Formula & Symmetry & Case & Functional & Remark & Highest Γ-point phonon frequency [1/cm] \\
\hline
CuF$_6$InRb & P312 & - & SevenNet-l3i5 (machine-learned potential) & without LO-TO splitting & 426 \\
C$_4$H$_{10}$N$_2$S$_4$ & P2$_1$/c & 6 GPa & r2SCAN+D3(BJ) & without LO-TO splitting & 3413 \\
CH4N2O & P21212 & at 0.5 GPa & PET-MAD-S 1.6+D3(BJ) (machine-learned potential) & doubtful: it relaxed to a cell whose proportions differ from the given one's by over 8%; without LO-TO splitting & 3606 \\
Mg$_2$O$_7$Ta$_2$ & Fd-3m & - & vdW-DF2 & without LO-TO splitting & 896 \\